Compound & Symmetry & Case & Method & Remark & Formation energy [eV] \\
\hline
Sr$_{2}$MgIr$_{3}$Sb$_{4}$ & No. 115 & neutral V$_{Sr}$ center, 30-atom supercell, referenced to the pure elements & PBEsol & - & 3.73 \\
Mg$_{2}$YSnN & No. 123 & neutral Mg$_{Y}$ center, 30-atom supercell, referenced to the pure elements & PBEsol & - & 1.94 \\
Al5P2Sb3 & R3m & neutral Sb vacancy (site 1 of 3), 70-atom cell, from the pure elements & PBEsol & doubtful & 2.64 \\
VMo3Ge5Si3 & Pm & neutral V-on-Mo antisite (site 1 of 3), 24-atom cell, from the pure elements & LDA & doubtful: it includes the strain energy of another functional's geometry & 0.29 \\
Au$_{9}$CuIn$_{2}$ & No. 123 & neutral Au$_{i}$ center, 24-atom supercell, referenced to the pure elements & PET-MAD-S 1.6 (machine-learned potential) & - & 2.10 \\
Sr4HfO6 & R-3c & neutral Sr vacancy (8-fold site), 44-atom cell, from the pure elements & r2SCAN+D3(BJ) & - & 9.12 \\
Sr2HfTiO6 & C2/m & neutral F interstitial, 30-atom cell, from the pure elements & GAM & doubtful: it includes the strain energy of another functional's geometry & 0.02 \\
Mo$_{3}$S$_{3}$I & No. 148 & neutral V$_{I}$ center, 28-atom supercell, referenced to the pure elements & r²SCAN & - & 2.74 \\
Hf$_{2}$Se$_{3}$Te & No. 10 & neutral Li$_{i}$ center, 24-atom supercell, referenced to the pure elements & LDA & doubtful: it includes the strain energy of another functional's geometry & -1.73 \\
Na$_{2}$CdSnCl$_{6}$ & No. 146 & neutral Cl$_{i}$ center, 40-atom supercell, referenced to the pure elements & LDA & doubtful: it includes the strain energy of another functional's geometry & 0.13 \\
Ba$_{2}$LaFe$_{3}$O$_{9}$ & No. 164 & neutral V$_{Fe}$ center (site 2 of 2), 45-atom supercell, referenced to the pure elements & r²SCAN & - & 4.22 \\
PuB$_{2}$C & No. 166 & neutral V$_{B}$ center, 24-atom supercell, referenced to the pure elements & PBEsol & - & 3.17 \\
YHfCoAs$_{2}$ & No. 186 & neutral V$_{As}$ center (3-fold site), 30-atom supercell, referenced to the pure elements & HSE06 & doubtful: it includes the strain energy of another functional's geometry & 4.98 \\
SrPt3P & Pm & neutral Sr-on-Pt antisite (12-fold site), 30-atom cell, from the pure elements & r2SCAN+rVV10 & - & 0.68 \\
MnCu$_{4}$ZnAl$_{2}$ & No. 123 & neutral Zn$_{Cu}$ center, 32-atom supercell, referenced to the pure elements & PBEsol & - & 0.29 \\
gunningite (H$_{2}$ZnSO$_{5}$) & - & neutral Zn$_{S}$ center, 36-atom supercell, referenced to the pure elements & PET-OMat-S+D3(BJ) (machine-learned potential) & - & 9.40 \\